SnGe2STe2 (Cm), (010) surface, t_film = 6.3 Å by PET-MAD-S 1.6 (machine-learned potential) → surface energy 0.40 J m⁻²
zinc-blende GaN (F-43m), (110) surface, 9.5 Å film by PBEsol → surface energy 1.94 J m⁻²
CuGaW2O8 (P2), neutral antisite copper on the tungsten sublattice (6-fold site), 24-site supercell by PBEsol → net spin magnetisation per cell 0.971 μ_B, highest spin moment of any atom 0.712 μ_B
Ga2TeSe (P63mc), 2D form, number of layers: 2 by r2SCAN+D3(BJ) → hole effective mass (harmonic mean over directions) 0.208 m_0
Sn3GeO4 (I4mm) by rVV10 → E_form -1.38 eV atom⁻¹
SrCa3Pb12 (Im-3m) by PBE (remark: doubtful) → mean density of states in a window of roughly ±0.4 eV centred on EF 0.508 states/eV per atom
GaAl7 (R-3m) by LDA → atomic volume 15.9 Å3/atom
Na6MnCl8 (Fm-3m) by LDA → net magnetic moment μ 0.33 μB per atom
PtNiSi2 (Pmn21), (100) surface, 7.0 Å film by RPBE → mean density of states in a window of roughly ±0.2 eV centred on EF 0.439 states/eV per atom
antifluorite Li2Se (Fm-3m), (111) surface, 6.9 Å film by PBE0@PBE → calculated direct gap Eg,dir 4.729 eV
Sc2AlN3 (C2/c), (010) surface, t_film = 9.3 Å by vdW-DF-cx (remark: doubtful: it includes the strain energy of another functional's geometry) → surface energy 2.99 J m⁻²
HfZr3O8 (P-42m), neutral Cu interstitial, 24-atom cell, from the pure elements by PBE (remark: doubtful: it includes the strain energy of another functional's geometry) → E_form 5.86 eV
SnSi5Ge6 (C2), gallium substituting for tin, 1 out of 4 by LDA (remark: doubtful: it includes the strain energy of another functional's geometry) → substitution energy E_sub -0.18 eV
BaSrTi2O6 (BST 50/50) (P4mm), neutral hydrogen interstitial, supercell size: 30 atoms, reference: pure elements by PET-OMat-S (machine-learned potential) → E_form 0.77 eV
Cd5S2SeTe2 (Cm), neutral lithium interstitial, supercell size: 30 atoms, reference: pure elements by MACE-MPA-0 (machine-learned potential) → E_form -0.70 eV
B2NP (R3m), (11-20) surface, 7.2 Å film by HSE03 → calculated energy band gap 0.83 eV
TeO2 (tellurium(IV) oxide) (P212121), (010) surface, t_film = 7.4 Å by MACE-MPA-0 (machine-learned potential) → surface energy 0.31 J m⁻²
Ba2CaZr3O9 (Amm2) by PBEsol → E_form -3.54 eV atom⁻¹
PdSn4, thin film exposing the (110) face, ~8 Å thick, outermost Sn replaced by Ge by PBEsol → ⟨dNN⟩ 2.677 Å, thickness t measured between outermost atomic centres 6.827 Å, minimum distance d_min from a substitution site to any atom in the rest of the slab 2.604 Å
Y6InAlN8 (C2/m), C substituting for N (site 3 of 4), 12.5% C by r2SCAN → net spin magnetisation per cell 1 μ_B, highest spin moment of any atom 0.508 μ_B
Au2Ag (P-3m1), (11-20) surface, t_film = 7.2 Å by PBEsol → surface energy 1.20 J m⁻²
GaAl4P5 (I-4m2) by PBE → static dielectric constant κ 10.9
RuNbO4 (Cmmm), (100) surface, t_film = 6.5 Å by PBEsol → surface energy 1.08 J m⁻²
SnGe3Si8 (P3m1), neutral silicon vacancy (site 6 of 8), supercell size: 36 atoms, reference: pure elements by MACE-MPA-0 (machine-learned potential) → E_form 2.06 eV